Simulation summary

Crystal & Functional & Remark & Electron barrier [eV] & Hole barrier [eV] \\
\hline
Au(111)/Ca3VN3(010) contact & r²SCAN+rVV10 with HSE06 band edges & this method failed a lab check: a barrier's change between two metals on one substrate & 1.45 & 0.453 \\
FeRh(110)/B6As(10-11) contact & r²SCAN+rVV10 with HSE06 band edges & this method failed a lab check: a barrier's change between two metals on one substrate & 1.52 & 1.87 \\